First-principles data

Calculations on Ca6OS5 [C2/m, no. 12] (start: r²SCAN) with G0W0@r2SCAN yield a lowest direct r2SCAN+G0W0 bandgap of 5.08 eV and an offset of the smallest direct gap above the band gap in G0W0 starting from r2SCAN of 0.58 eV.
Calculations on AuAgCl4 [C2/c, no. 15] (start: r²SCAN) with G0W0@r2SCAN yield a lowest direct r2SCAN+G0W0 bandgap of 2.14 eV and an offset of the smallest direct gap above the band gap in G0W0 starting from r2SCAN of 0.00 eV.
Measurements on MgSe (zinc blende, F-43m) find a band gap of 4.05 eV (300 K). Calculations on wurtzite MgSe (start: r²SCAN) with G0W0@r2SCAN yield a lowest direct r2SCAN+G0W0 bandgap of 4.61 eV and an offset of the smallest direct gap above the band gap in G0W0 starting from r2SCAN of 0.00 eV.
With G0W0@r2SCAN, we obtain for SnGa2Te [I-42d, no. 122] (start: r²SCAN) a lowest direct r2SCAN+G0W0 bandgap of 0.52 eV and an offset of the smallest direct gap above the band gap in G0W0 starting from r2SCAN of 0.00 eV.
Calculations on TiCa6O8 [Fm-3m, no. 225] (start: r²SCAN) with G0W0@r2SCAN yield a lowest direct r2SCAN+G0W0 bandgap of 6.09 eV and an offset of the smallest direct gap above the band gap in G0W0 starting from r2SCAN of 0.00 eV.
Calculations on GaCdSbS [R3m, no. 160] (start: r²SCAN) with G0W0@r2SCAN yield a lowest direct r2SCAN+G0W0 bandgap of 0.98 eV and an offset of the smallest direct gap above the band gap in G0W0 starting from r2SCAN of 0.00 eV.
As measured, AlF3 (R-3c) has a band gap of 11.0 eV (approximate value). Calculations on alpha-AlF3 (start: r²SCAN) with G0W0@r2SCAN yield a lowest direct r2SCAN+G0W0 bandgap of 13.74 eV and an offset of the smallest direct gap above the band gap in G0W0 starting from r2SCAN of 0.00 eV.